DFT results

According to ωB97M-V//ωB97X-D3(BJ), the reactant-side complex (gas-phase silylation, ScCl3 + Si2H6 → Sc(SiH3)Cl2 + SiH3Cl) (multiplicity: singlet) (remark: not checked against measurements) has an enthalpy change from the free reactants at 298 K of -47.0 kJ/mol.
According to ωB97M-V//ωB97X-D3(BJ), an intermediate complex in the gas-phase insertion reaction of SiH2Cl2 with SiH2 forming SiH3SiHCl2 (multiplicity 1, old and new bonds coexisting, off-pathway) (remark: not checked against measurements) has an enthalpy change from the free reactants at 298 K of -73.4 kJ/mol.
According to r2SCAN-D4//ωB97X-D3(BJ), the reactant complex of the gas-phase ligand exchange WH2Cp2 + Zn(C2H5)2 → WH(C2H5)Cp2 + ZnH(C2H5) (multiplicity: singlet) (remark: not checked against measurements) has an enthalpy change from the free reactants at 298 K of -42.1 kJ/mol.
At the PW6B95-D3(BJ)//ωB97X-D3(BJ) level, the product complex of the gas-phase ligand exchange Ni(CH2CHCH2)2 + SiH2Cl2 → Ni(CH2CHCH2)Cl + SiH2ClCH2CHCH2 (singlet) (remark: not checked against measurements) shows an enthalpy change from the free reactants at 298 K of -32.3 kJ/mol.
At the PBE0-D3(BJ)//ωB97X-D3(BJ) level, the product complex of the gas-phase ligand exchange TiI4 + Al(N(CH3)2)3 → Ti(N(CH3)2)I3 + Al(N(CH3)2)2I (multiplicity: singlet) (remark: not checked against measurements) shows an enthalpy change from the free reactants at 298 K of -169.5 kJ/mol.
At the PW6B95-D3(BJ)//ωB97X-D3(BJ) level, the post-reactive complex for IrCl(CO)3 + Al(CH3)3 → Ir(CH3)(CO)3 + Al(CH3)2Cl (ligand exchange, gas phase) (multiplicity: singlet) (remark: not checked against measurements) shows an enthalpy change from the free reactants at 298 K of -122.6 kJ/mol.
According to r2SCAN-D4//ωB97X-D3(BJ), the reactant complex of the gas-phase ligand exchange Ru(C2H5)Cp(CO)2 + AlH(CH3)2 → RuHCp(CO)2 + Al(C2H5)(CH3)2 (multiplicity: singlet) (remark: not checked against measurements) has an enthalpy change from the free reactants at 298 K of -12.7 kJ/mol.
At the ωB97M-V//ωB97X-D3(BJ) level, the reactant complex of the gas-phase abstraction Nb((CH3)3CN)(N(CH3)2)3 + H → Nb((CH3)3CN)(CH3NCH2)(N(CH3)2)2 + H2 (multiplicity = 2) (remark: not checked against measurements) shows an enthalpy change from the free reactants at 298 K of -35.0 kJ/mol.
At the r2SCAN-D4//ωB97X-D3(BJ) level, the entrance-channel complex of the gas-phase MoO2Cl2 + HCHO → Mo(HCOO)(OH)Cl2 addition (multiplicity: singlet) (remark: not checked against measurements) shows an enthalpy change from the free reactants at 298 K of -32.4 kJ/mol.
According to r2SCAN-D4//ωB97X-D3(BJ), the reactant complex of the gas-phase ligand exchange Ni(tmeda)Cl2 + AlH(CH3)2 → NiH(tmeda)Cl + Al(CH3)2Cl (triplet; tmeda: tetramethylethylenediamine) (remark: not checked against measurements) has an enthalpy change from the free reactants at 298 K of -91.9 kJ/mol.
At the ωB97M-V//ωB97X-D3(BJ) level, the reactant complex of the gas-phase reaction Hf(CH3O)(MeCp)2(CH3) + HOSiH2OSiH2OH → Hf(OSiH2OSiH2OH)(MeCp)2(CH3) + CH3OH (singlet; second reactant: a molecular model of a pair of neighbouring silanols; surface modeled: silica) (remark: not checked against measurements) shows an enthalpy change from the free reactants at 298 K of -58.4 kJ/mol.
At the r2SCAN-D4//ωB97X-D3(BJ) level, the pre-reaction complex for the gas-phase abstraction reaction YCl3 + SiH3 → YCl2 + SiH3Cl (multiplicity = 2) (remark: not checked against measurements) shows an enthalpy change from the free reactants at 298 K of -42.9 kJ/mol.
At the PBE0-D3(BJ)//ωB97X-D3(BJ) level, an intermediate in the oxidative addition reaction IrCl3 + H2 → IrH2Cl3 in the gas phase (triplet, both the breaking and the forming bonds present) (remark: not checked against measurements; strong spin-orbit coupling is left out) shows an enthalpy change from the free reactants at 298 K of -71.7 kJ/mol.
According to PW6B95-D3(BJ)//ωB97X-D3(BJ), an intermediate of the gas-phase ligand exchange TaCl5 + Al(C2H5)3 → Ta(C2H5)Cl4 + Al(C2H5)2Cl (singlet, with both the old and the new bonds) (remark: not checked against measurements) has an enthalpy change from the free reactants at 298 K of -95.0 kJ/mol.
According to PBE0-D3(BJ)//ωB97X-D3(BJ), the product complex of the gas-phase reaction Al(CH3CH(CH3)O)(CH3)2 + Si(OH)(OSiH3)3 → Al(CH3CH(CH3)O)(CH3)(OH) + Si(CH3)(OSiH3)3 (singlet; second reactant: a molecular model of a lone silanol; surface modeled: silica) (remark: not checked against measurements) has an enthalpy change from the free reactants at 298 K of -137.9 kJ/mol.
According to ωB97M-V//ωB97X-D3(BJ), the HfI4···CH3OH precursor complex on the gas-phase protolysis pathway to Hf(CH3O)I3 + HI (multiplicity: singlet) (remark: not checked against measurements) has an enthalpy change from the free reactants at 298 K of -78.6 kJ/mol.
According to ωB97M-V//ωB97X-D3(BJ), the reactant complex of the gas-phase reaction CH3C(O)OH + Si(CH3)(OSiH3)3 → CH4 + Si(OSiH3)3(OC(O)(CH3)) (singlet; second reactant: a molecular model of a methyl; surface modeled: a low-k organosilicate) (remark: not checked against measurements) has an enthalpy change from the free reactants at 298 K of -32.7 kJ/mol.
At the r2SCAN-D4//ωB97X-D3(BJ) level, the product complex of the gas-phase silylation InCp + SiH4 → In(SiH3) + CpH (multiplicity: singlet) (remark: not checked against measurements) shows an enthalpy change from the free reactants at 298 K of 117.6 kJ/mol.
According to PBE0-D3(BJ)//ωB97X-D3(BJ), the reactant complex of the gas-phase reaction WCl5 + cyclo[OSiH2OSiH2OSiH2] → W(OSiH2OSiH2OSiH2Cl)Cl4 (doublet; second reactant: a molecular model of a siloxane ring of three Si; surface modeled: silica) (remark: not checked against measurements; strong spin-orbit coupling is left out) has an enthalpy change from the free reactants at 298 K of -48.8 kJ/mol.
According to ωB97M-V//ωB97X-D3(BJ) (ωB97X-V for some structures), the reactant complex of the gas-phase ligand exchange ReCl5 + Si2H6 → ReHCl4 + SiH3SiH2Cl (triplet) (remark: not checked against measurements; strong spin-orbit coupling is left out) has an enthalpy change from the free reactants at 298 K of -9.1 kJ/mol.
At the PW6B95-D3(BJ)//ωB97X-D3(BJ) level, the pre-reaction complex for the gas-phase abstraction reaction WOCl4 + SiH3 → WOCl3 + SiH3Cl (multiplicity = 2) (remark: not checked against measurements; strong spin-orbit coupling is left out) shows an enthalpy change from the free reactants at 298 K of -17.2 kJ/mol.
At the ωB97M-V//ωB97X-D3(BJ) level, the pre-reaction complex for the gas-phase abstraction reaction MoO2Cl2 + SiCl3 → MoO2Cl + SiCl4 (multiplicity = 2) (remark: not checked against measurements) shows an enthalpy change from the free reactants at 298 K of -10.4 kJ/mol.
According to PBE0-D3(BJ)//ωB97X-D3(BJ), the reactant complex of the gas-phase protolysis TiF4 + (CH3)2NNH2 → Ti(CH3N(CH3)NH)F3 + HF (singlet) (remark: not checked against measurements) has an enthalpy change from the free reactants at 298 K of -81.4 kJ/mol.
According to r2SCAN-D4//ωB97X-D3(BJ) (ωB97X-V for some structures), the reactant complex of the gas-phase oxidative addition MoCp(CO)(NO) + CH3CH2I → Mo(C2H5)CpI(CO)(NO) (multiplicity: singlet) (remark: not checked against measurements) has an enthalpy change from the free reactants at 298 K of -125.8 kJ/mol.